DFT results

compound; space group; system; method; remark; result
amorphous InGaZnO4 with a low mass density of 5.24 g cm⁻³; -; "O atom (bonded to 1 In and 2 Zn; 2.98 Å from the defect) at interstitial H (charge -1; as H on metal; nearest metals Zn at 1.6 Å, Zn at 2.6 Å, Ga at 2.7 Å, Zn at 3.1 Å and In at 3.1 Å)"; LAK on r2SCAN geometries; "such values missed their lab check; a learned potential made the glass; usually not the lowest form at this charge"; electric quadrupole coupling constant C_Q of the O-17 nucleus 4.31 MHz
the gas-phase ligand exchange NiCp2 + AlCl3 → NiCpCl + AlCpCl2; -; -; transition-state theory with Eckart tunneling on ωB97M-V//ωB97X-D3(BJ); "not checked against measurements; in ωB97M-V at 300 °C it's limited by the products' separation, so only an upper bound; overstated, as the saddle lies below the reactants"; "log₁₀ reaction probability per collision (100 °C, high-pressure limit) -6.8; log₁₀ reaction probability per collision (200 °C, high-pressure limit) -5.1; log₁₀ reaction probability per collision (300 °C, high-pressure limit) -4.0; log₁₀ reaction probability per collision (400 °C, high-pressure limit) -3.6"
amorphous In-Ga-Zn-O (In:Ga:Zn = 2:1:3); -; "O atom (of a hydroxyl; neighbours Zn at 1.98 Å (which has 4 O), In at 2.16 Å (5 O), Zn at 2.33 Å (4 O); H at 1.014 Å; 1.01 Å from the defect) at an O vacancy holding two H (charge +2; as one H on metal and a hydroxyl; the missing O was bonded to 1 In and 2 Zn; nearest metals Zn at 1.9 Å, In at 2.2 Å, Zn at 2.4 Å, In at 3.1 Å and Zn at 3.6 Å)"; r2SCAN meta-GGA; "not checked against measurements; a learned potential made the glass; without the cell's charged background, about 0.2 eV higher per unit of positive charge; with the core hole its sign may differ"; "initial-state chemical shift of the O 1s binding energy from its mean in the defect-free film 0.63 eV; initial-state O 1s core-level shift (CLS) from the same atom's binding energy in the pristine structure 1.24 eV"
alpha-aluminum(III) oxide; R-3c; F-vacancy pair (F(O)–Vac(O)), in the lowest form on its migration path; r2SCAN meta-GGA; "a rival form or path lies close; a doubtful electronic state; not checked against measurements"; "ΔV_rel (q = +1, EF = EV) 0.0 Å^3; V_rel (q = +1, EF = CBM) 7.9 Å^3"
the reaction CH3CNCH* + O* → CH2CNCH* + OH* on Ir(111); -; -; harmonic transition-state theory on r2SCAN+rVV10//rev-vdW-DF2; the same calculation in rev-vdW-DF2 missed its lab check on barriers; "log10 k_fwd (s⁻¹ per site, unit coverages) at 200 °C 1.8; log10 k_fwd (s⁻¹ per site, unit coverages) at 300 °C 3.7; log10 k_fwd (s⁻¹ per site, unit coverages) at 400 °C 5.1; log10 of the site-normalized backward rate constant in s⁻¹ at unit coverages, 300 °C 5.4"
dissociative electron ionisation of an isolated Hf(O)H molecule into HfO⁺, atomic hydrogen and 2 outgoing electrons; -; -; B2GP-PLYP-D3(BJ)//ωB97X-D3(BJ); not checked against measurements; 0 K thermochemical limit for the reaction 9.89 eV
aqueous-phase scission of the silicon–germanium bond in SiH2(OH)-Ge(SiH3)3 (a molecular model for SiGe) by the HF2⁻ ion; -; 3 further explicit waters, etchant at 1 mol/L, associative path; r2SCAN-D4/SMD//B3LYP-D4; "this method missed its lab check; the change with temperature is unreliable; rough, as its top isn't a saddle; ωB97M-V's barriers for Ge and SiGe are far above those from measured etch rates"; log10 k (Eyring, per bond, k in s⁻¹, 80 °C, 1 M etchant) 1.9
gas-phase ligand-exchange reaction Si(CH3)4 + SiH2Cl2 → SiCl(CH3)3 + SiH2ClCH3; -; -; PBE0-D3(BJ)//ωB97X-D3(BJ); not checked against measurements; ΔH‡(298 K) relative to separated reactants on the singlet surface 211.3 kJ mol⁻¹